tetragonal NbP in #109, self-supporting film (orientation (112), thickness 1.09 nm), 10 atomic layers, unlike faces with the top one Nb-terminated, with 3.4 N atoms/nm² adsorbed in an ordered layer on the top face, 300 K, current along [11-1]
functional: r²SCAN
remark: not checked against measurements; magnetic here, unlike the bulk, perhaps spuriously; functionals differ widely on its moments
ballistic conductance per width G/W at -0.2 eV relative to the Fermi level: 1.29 G₀/nm
ballistic conductance per width G/W at -0.1 eV relative to the Fermi level: 1.80 G₀/nm
ballistic conductance per width G/W at +0.1 eV relative to the Fermi level: 2.41 G₀/nm
ballistic conductance per width G/W at +0.2 eV relative to the Fermi level: 3.17 G₀/nm

cubic OsAl in #221, self-supporting film (orientation (110), thickness 1.91 nm), 9 atomic layers, 300 K, current along [1-10]
functional: r²SCAN
remark: not checked against measurements
ballistic conductance per width G/W at -0.2 eV relative to the Fermi level: 25.0 G₀/nm
ballistic conductance per width G/W at -0.1 eV relative to the Fermi level: 24.7 G₀/nm
ballistic conductance per width G/W at +0.1 eV relative to the Fermi level: 22.5 G₀/nm
ballistic conductance per width G/W at +0.2 eV relative to the Fermi level: 21.1 G₀/nm

cubic NiSi2 in #225, self-supporting film (orientation (111), thickness 1.24 nm), 12 atomic layers, both faces Si-terminated and cut 0.78 Å above the next Ni layer, with 8 N atoms/nm² adsorbed in an ordered layer on the top face, 300 K, current along [10-1]
functional: PBEsol on rescaled r2SCAN geometries
remark: not checked against measurements
ballistic conductance per width G/W at -0.2 eV relative to the Fermi level: 5.96 G₀/nm
ballistic conductance per width G/W at -0.1 eV relative to the Fermi level: 5.82 G₀/nm
ballistic conductance per width G/W at +0.1 eV relative to the Fermi level: 6.05 G₀/nm
ballistic conductance per width G/W at +0.2 eV relative to the Fermi level: 7.09 G₀/nm

hexagonal Ti in #194, self-supporting film (orientation (0001), thickness 0.46 nm), 2 atomic layers, 300 K, current along [1-100]
functional: r²SCAN
remark: not checked against measurements; magnetic here, unlike the bulk, perhaps spuriously
G_ball/W: 2.52 G₀/nm
area-specific ballistic conductance G_bal/A: 0.420 ×10¹⁵ S/m²
ballistic conductance per unit area normalised by its bulk value: 0.707
conductivity relative to bulk at the same constant relaxation time: 0.651
relative contribution of the higher-conductance spin channel to the ballistic conductance: 50 %

cubic TaN in #225, self-supporting film (orientation (100), thickness 2.2 nm), 10 atomic layers, 300 K, current along [001]
functional: PBEsol + non-self-consistent spin-orbit coupling on rescaled r2SCAN geometries
remark: not checked against measurements
ballistic conductance per width G/W at -0.2 eV relative to the Fermi level: 27.2 G₀/nm
ballistic conductance per width G/W at -0.1 eV relative to the Fermi level: 27.5 G₀/nm
ballistic conductance per width G/W at +0.1 eV relative to the Fermi level: 26.1 G₀/nm
ballistic conductance per width G/W at +0.2 eV relative to the Fermi level: 26.0 G₀/nm

trigonal Ni2Al3 in #164, self-supporting film (orientation (10-10), thickness 2.84 nm), 25 atomic layers, both faces Al-terminated, 300 K, current along [1-210]
functional: RPBE on rescaled r2SCAN geometries
remark: not checked against measurements
ballistic conductance per width G/W at -0.2 eV relative to the Fermi level: 20.2 G₀/nm
ballistic conductance per width G/W at -0.1 eV relative to the Fermi level: 18.8 G₀/nm
ballistic conductance per width G/W at +0.1 eV relative to the Fermi level: 19.8 G₀/nm
ballistic conductance per width G/W at +0.2 eV relative to the Fermi level: 20.6 G₀/nm

tetragonal Al3Ti in #139, self-supporting film (orientation (112), thickness 2.97 nm), D022 structure, 13 atomic layers, 300 K, current along [11-1]
functional: r²SCAN
remark: not checked against measurements; magnetic here, unlike the bulk, perhaps spuriously; functionals differ widely on its moments
G_ball/W: 13.5 G₀/nm
area-specific ballistic conductance G_bal/A: 0.352 ×10¹⁵ S/m²
ballistic conductance per unit area normalised by its bulk value: 0.683
conductivity relative to bulk at the same constant relaxation time: 0.460
majority-spin fraction of the ballistic conductance: 50 %

hexagonal Co in #194, self-supporting film (orientation (10-10), thickness 2.98 nm), 28 atomic layers, both faces Co-terminated and cut 0.71 Å above the next layer, 300 K, current along [0001]
functional: r2SCAN on rescaled PBEsol geometries
remark: not checked against measurements; a lower magnetic state may have been missed
ballistic conductance per width G/W at -0.2 eV relative to the Fermi level: 41.0 G₀/nm
ballistic conductance per width G/W at -0.1 eV relative to the Fermi level: 41.8 G₀/nm
ballistic conductance per width G/W at +0.1 eV relative to the Fermi level: 44.4 G₀/nm
ballistic conductance per width G/W at +0.2 eV relative to the Fermi level: 45.8 G₀/nm

cubic Au in #225, self-supporting film (orientation (111), thickness 1.19 nm), 5 atomic layers, with 6.8 N atoms/nm² adsorbed in an ordered layer on the top face, 300 K, current along [1-21]
functional: RPBE on rescaled r2SCAN geometries
remark: not checked against measurements
ballistic conductance per width G/W at -0.2 eV relative to the Fermi level: 9.86 G₀/nm
ballistic conductance per width G/W at -0.1 eV relative to the Fermi level: 9.43 G₀/nm
ballistic conductance per width G/W at +0.1 eV relative to the Fermi level: 7.85 G₀/nm
ballistic conductance per width G/W at +0.2 eV relative to the Fermi level: 8.19 G₀/nm

cubic Cu in #225, self-supporting film (orientation (110), thickness 1.14 nm), 9 atomic layers, with 5.5 N atoms/nm² adsorbed in an ordered layer on the top face, 300 K, current along [001]
functional: PBEsol on rescaled r2SCAN geometries
remark: not checked against measurements
G_ball/W: 8.67 G₀/nm
area-specific ballistic conductance G_bal/A: 0.593 ×10¹⁵ S/m²
ballistic conductance per unit area normalised by its bulk value: 0.530
conductivity relative to bulk at the same constant relaxation time: 0.310
ballistic conductance relative to the clean film along the same crystal direction: 0.611

orthorhombic IrSi in #62, self-supporting film (orientation (101), thickness 1.66 nm), 24 atomic layers, both faces Ir-terminated and cut 0.21 Å above the next Si layer, 300 K, current along [10-1]
functional: RPBE on rescaled r2SCAN geometries
remark: not checked against measurements; functionals differ widely on its moments
G_ball/W: 5.04 G₀/nm
area-specific ballistic conductance G_bal/A: 0.233 ×10¹⁵ S/m²
ballistic conductance per unit area normalised by its bulk value: 0.872
conductivity relative to bulk at the same constant relaxation time: 0.719

CoSi in P213, free-standing 0.62 nm thick (110) film, 12 atomic layers, both faces Si-terminated and cut 0.58 Å above the next Co/Si layer, with 3.7 F atoms/nm² adsorbed in an ordered layer on the top face, 300 K, current along [1-10]
functional: PBEsol on rescaled r2SCAN geometries
remark: not checked against measurements; functionals differ widely on its moments
ballistic conductance per width G/W at -0.2 eV relative to the Fermi level: 1.27 G₀/nm
ballistic conductance per width G/W at -0.1 eV relative to the Fermi level: 2.34 G₀/nm
ballistic conductance per width G/W at +0.1 eV relative to the Fermi level: 3.46 G₀/nm
ballistic conductance per width G/W at +0.2 eV relative to the Fermi level: 3.11 G₀/nm

tetragonal Ru2Al3 in #139, self-supporting film (orientation (101), thickness 1.86 nm), 31 atomic layers, both faces Al-terminated and cut 0.58 Å above the next Al layer, 300 K, current along [1-1-1]
functional: PBEsol + non-self-consistent spin-orbit coupling on rescaled r2SCAN geometries
remark: not checked against measurements
ballistic conductance per width G/W at -0.2 eV relative to the Fermi level: 5.99 G₀/nm
ballistic conductance per width G/W at -0.1 eV relative to the Fermi level: 6.98 G₀/nm
ballistic conductance per width G/W at +0.1 eV relative to the Fermi level: 5.54 G₀/nm
ballistic conductance per width G/W at +0.2 eV relative to the Fermi level: 4.76 G₀/nm

cubic ScAl in #221, self-supporting film (orientation (111), thickness 0.68 nm), 7 atomic layers, both faces Al-terminated, 300 K, current along [1-21]
functional: PBEsol on rescaled r2SCAN geometries
remark: not checked against measurements
ballistic conductance per width G/W at -0.2 eV relative to the Fermi level: 5.22 G₀/nm
ballistic conductance per width G/W at -0.1 eV relative to the Fermi level: 3.72 G₀/nm
ballistic conductance per width G/W at +0.1 eV relative to the Fermi level: 3.35 G₀/nm
ballistic conductance per width G/W at +0.2 eV relative to the Fermi level: 2.61 G₀/nm

cubic Al2Sc in #227, self-supporting film (orientation (110), thickness 1.69 nm), 13 atomic layers, both faces Al-terminated, 300 K, current along [001]
functional: RPBE on rescaled r2SCAN geometries
remark: not checked against measurements
G_ball/W: 7.27 G₀/nm
area-specific ballistic conductance G_bal/A: 0.329 ×10¹⁵ S/m²
ballistic conductance per unit area normalised by its bulk value: 0.629
conductivity relative to bulk at the same constant relaxation time: 0.404

tetragonal TaAs in #109, self-supporting film (orientation (001), thickness 1.17 nm), 8 atomic layers, unlike faces with the top one Ta-terminated, with 8.4 H atoms/nm² adsorbed in an ordered layer on the top face, 300 K, current along the more conductive in-plane <100> axis
functional: PBEsol on rescaled r2SCAN geometries
remark: not checked against measurements
G_ball/W: 7.00 G₀/nm
area-specific ballistic conductance G_bal/A: 0.466 ×10¹⁵ S/m²
ballistic conductance per unit area normalised by its bulk value: 11.5
conductivity relative to bulk at the same constant relaxation time: 8.54

orthorhombic TiSi2 in #63, self-supporting film (orientation (010), thickness 4.96 nm), 36 atomic layers, both faces Si-terminated and cut 1.99 Å above the next Ti layer, 300 K, current along [001]
functional: r²SCAN
remark: not checked against measurements
ballistic conductance per width G/W at -0.2 eV relative to the Fermi level: 26.1 G₀/nm
ballistic conductance per width G/W at -0.1 eV relative to the Fermi level: 25.9 G₀/nm
ballistic conductance per width G/W at +0.1 eV relative to the Fermi level: 25.3 G₀/nm
ballistic conductance per width G/W at +0.2 eV relative to the Fermi level: 25.1 G₀/nm

hexagonal TaSi2 in #180, self-supporting film (orientation (10-10), thickness 0.78 nm), 11 atomic layers, both faces Si-terminated and cut 0.66 Å above the next Si layer, 300 K, current along [0001]
functional: PBEsol + non-self-consistent spin-orbit coupling on rescaled r2SCAN geometries
remark: not checked against measurements
ballistic conductance per width G/W at -0.2 eV relative to the Fermi level: 4.41 G₀/nm
ballistic conductance per width G/W at -0.1 eV relative to the Fermi level: 3.75 G₀/nm
ballistic conductance per width G/W at +0.1 eV relative to the Fermi level: 3.72 G₀/nm
ballistic conductance per width G/W at +0.2 eV relative to the Fermi level: 3.18 G₀/nm

trigonal Pt2Al3 in #164, self-supporting film (orientation (01-12), thickness 0.63 nm), 9 atomic layers, 300 K, current along [01-1-1]
functional: RPBE on rescaled r2SCAN geometries
remark: not checked against measurements
G_ball/W: 3.18 G₀/nm
area-specific ballistic conductance G_bal/A: 0.383 ×10¹⁵ S/m²
ballistic conductance per unit area normalised by its bulk value: 0.882
conductivity relative to bulk at the same constant relaxation time: 0.411

cubic PtAl2 in #225, self-supporting film (orientation (110), thickness 0.63 nm), 3 atomic layers, 300 K, current along [001]
functional: RPBE on rescaled r2SCAN geometries
remark: not checked against measurements
ballistic conductance per width G/W at -0.2 eV relative to the Fermi level: 5.38 G₀/nm
ballistic conductance per width G/W at -0.1 eV relative to the Fermi level: 6.53 G₀/nm
ballistic conductance per width G/W at +0.1 eV relative to the Fermi level: 6.40 G₀/nm
ballistic conductance per width G/W at +0.2 eV relative to the Fermi level: 5.51 G₀/nm

orthorhombic PdSi in #62, self-supporting film (orientation (100), thickness 0.56 nm), 8 atomic layers, both faces Si-terminated and cut 0.97 Å above the next Pd layer, 300 K, current along [010]
functional: r²SCAN
remark: not checked against measurements
G_ball/W: 3.24 G₀/nm
area-specific ballistic conductance G_bal/A: 0.449 ×10¹⁵ S/m²
ballistic conductance per unit area normalised by its bulk value: 0.914
conductivity relative to bulk at the same constant relaxation time: 0.490

cubic AuAl2 in #225, self-supporting film (orientation (110), thickness 1.7 nm), 8 atomic layers, 300 K, current along [1-10]
functional: PBEsol + non-self-consistent spin-orbit coupling on rescaled r2SCAN geometries
remark: not checked against measurements
G_ball/W: 13.4 G₀/nm
area-specific ballistic conductance G_bal/A: 0.611 ×10¹⁵ S/m²
ballistic conductance per unit area normalised by its bulk value: 0.917
conductivity relative to bulk at the same constant relaxation time: 0.721

hexagonal NbSi2 in #180, self-supporting film (orientation (10-11), thickness 1.13 nm), 29 atomic layers, both faces Si-terminated and cut 0.67 Å above the next Si layer, 300 K, current along [11-2-3]
functional: r²SCAN
remark: not checked against measurements; partly reconstructed from the ideal cut
ballistic conductance per width G/W at -0.2 eV relative to the Fermi level: 2.70 G₀/nm
ballistic conductance per width G/W at -0.1 eV relative to the Fermi level: 3.01 G₀/nm
ballistic conductance per width G/W at +0.1 eV relative to the Fermi level: 3.74 G₀/nm
ballistic conductance per width G/W at +0.2 eV relative to the Fermi level: 3.17 G₀/nm

cubic TaC in #225, self-supporting film (orientation (100), thickness 2.9 nm), 13 atomic layers, 300 K, current along [001]
functional: RPBE on rescaled r2SCAN geometries
remark: not checked against measurements
ballistic conductance per width G/W at -0.2 eV relative to the Fermi level: 30.6 G₀/nm
ballistic conductance per width G/W at -0.1 eV relative to the Fermi level: 32.5 G₀/nm
ballistic conductance per width G/W at +0.1 eV relative to the Fermi level: 36.1 G₀/nm
ballistic conductance per width G/W at +0.2 eV relative to the Fermi level: 37.2 G₀/nm

Mo3Si in Pm-3n, free-standing 0.92 nm thick (100) film, 7 atomic layers, both faces Mo/Si-terminated, 300 K, current along the more conductive in-plane <100> axis
functional: PBEsol on rescaled r2SCAN geometries
remark: not checked against measurements
ballistic conductance per width G/W at -0.2 eV relative to the Fermi level: 6.88 G₀/nm
ballistic conductance per width G/W at -0.1 eV relative to the Fermi level: 8.03 G₀/nm
ballistic conductance per width G/W at +0.1 eV relative to the Fermi level: 8.71 G₀/nm
ballistic conductance per width G/W at +0.2 eV relative to the Fermi level: 8.41 G₀/nm

tetragonal TaP in #109, self-supporting film (orientation (001), thickness 1.14 nm), 8 atomic layers, unlike faces with the top one Ta-terminated, with 9 N atoms/nm² adsorbed in an ordered layer on the top face, 300 K, current along the less conductive in-plane <100> axis
functional: r²SCAN
remark: not checked against measurements
G_ball/W: 4.91 G₀/nm
area-specific ballistic conductance G_bal/A: 0.334 ×10¹⁵ S/m²
ballistic conductance per unit area normalised by its bulk value: 6.53
conductivity relative to bulk at the same constant relaxation time: 4.55

NbAs in I41md, free-standing 0.69 nm thick (100) film, 4 atomic layers, with 2.4 O atoms/nm² adsorbed in an ordered layer on the top face, 300 K, current along [001]
functional: PBEsol + non-self-consistent spin-orbit coupling on rescaled r2SCAN geometries
remark: not checked against measurements; a slightly lower magnetic state may exist
ballistic conductance per width G/W at -0.2 eV relative to the Fermi level: 1.11 G₀/nm
ballistic conductance per width G/W at -0.1 eV relative to the Fermi level: 1.01 G₀/nm
ballistic conductance per width G/W at +0.1 eV relative to the Fermi level: 1.45 G₀/nm
ballistic conductance per width G/W at +0.2 eV relative to the Fermi level: 1.82 G₀/nm

tetragonal Al3Hf in #139, self-supporting film (orientation (112), thickness 0.47 nm), D022 structure, 2 atomic layers, 300 K, current along [11-1]
functional: r²SCAN
remark: not checked against measurements
ballistic conductance per width G/W at -0.2 eV relative to the Fermi level: 2.73 G₀/nm
ballistic conductance per width G/W at -0.1 eV relative to the Fermi level: 2.14 G₀/nm
ballistic conductance per width G/W at +0.1 eV relative to the Fermi level: 2.50 G₀/nm
ballistic conductance per width G/W at +0.2 eV relative to the Fermi level: 2.66 G₀/nm

Pt in Fm-3m, free-standing 1.13 nm thick (111) film, 5 atomic layers, with 7.5 N atoms/nm² adsorbed in an ordered layer on the top face, 300 K, current along [1-21]
functional: GGA-PBEsol
remark: not checked against measurements; the adsorbed layer is unstable against desorbing as molecules
G_ball/W: 18.8 G₀/nm
area-specific ballistic conductance G_bal/A: 1.29 ×10¹⁵ S/m²
ballistic conductance per unit area normalised by its bulk value: 0.595
conductivity relative to bulk at the same constant relaxation time: 0.429
ballistic conductance relative to the clean film along the same crystal direction: 0.692

tetragonal Al3Zr in #139, self-supporting film (orientation (101), thickness 2 nm), D023 structure, 41 atomic layers, both faces Al-terminated and cut 0.49 Å above the next Al layer, 300 K, current along [1-1-1]
functional: PBEsol + non-self-consistent spin-orbit coupling on rescaled r2SCAN geometries
remark: not checked against measurements
G_ball/W: 5.67 G₀/nm
area-specific ballistic conductance G_bal/A: 0.221 ×10¹⁵ S/m²
ballistic conductance per unit area normalised by its bulk value: 0.701
conductivity relative to bulk at the same constant relaxation time: 0.289

Ta in Im-3m, free-standing 2.96 nm thick (111) film, 31 atomic layers, 300 K, current along [1-21]
functional: RPBE on rescaled r2SCAN geometries
remark: not checked against measurements; functionals differ widely on its moments
ballistic conductance per width G/W at -0.2 eV relative to the Fermi level: 35.4 G₀/nm
ballistic conductance per width G/W at -0.1 eV relative to the Fermi level: 31.7 G₀/nm
ballistic conductance per width G/W at +0.1 eV relative to the Fermi level: 29.1 G₀/nm
ballistic conductance per width G/W at +0.2 eV relative to the Fermi level: 26.1 G₀/nm

Ni in Fm-3m, free-standing 1.8 nm thick (111) film, 9 atomic layers, 300 K, current along [10-1]
functional: RPBE on rescaled PBEsol geometries
remark: not checked against measurements
G_ball/W: 36.0 G₀/nm
area-specific ballistic conductance G_bal/A: 1.51 ×10¹⁵ S/m²
ballistic conductance per unit area normalised by its bulk value: 0.867
conductivity relative to bulk at the same constant relaxation time: 0.848
majority-spin fraction of the ballistic conductance: 33 %